Formula; Symmetry; Case; Functional; Remark; Result
Pt₂CuIn; I4/mmm; (100) face, d_slab = 4.0 Å; HSE12s; doubtful: the k-mesh, or the interpolation on it, may be too coarse; WF 4.79 eV
Co2NiCu; P3m1; neutral Cu vacancy, 36-atom cell; PBEsol; doubtful; net spin magnetisation per cell 33.78 μB